First-principles data

## gaseous ZrMe⁻, triplet, anion of: methylzirconium
ωB97M-V//ωB97X-D3(BJ) results
remark: the singlet is spin-contaminated, so the true gap is probably about twice this
electronic energy of the singlet state with respect to the triplet state: 0.29 eV

## gaseous IrOF4⁻, triplet, anion of: tetrafluorooxoiridium
PBE0-D3(BJ)//ωB97X-D3(BJ) results
remark: the singlet is spin-contaminated, so the true gap is probably about twice this
electronic energy of the singlet state with respect to the triplet state: 0.29 eV

## gaseous WBr3⁺, triplet, cation of: tungsten tribromide
B2GP-PLYP-D3(BJ)//ωB97X-D3(BJ) results
remark: the singlet is spin-contaminated, so the true gap may differ much; a ground state's spin is unsure
electronic energy of the singlet state with respect to the triplet state: 0.08 eV

## gaseous MoCl3(NMe2), name: trichloro(dimethylamido)molybdenum
PBE0-D3(BJ)//ωB97X-D3(BJ) results
remark: the singlet is spin-contaminated, so the true gap is probably about twice this
electronic energy of the singlet state with respect to the triplet state: 0.28 eV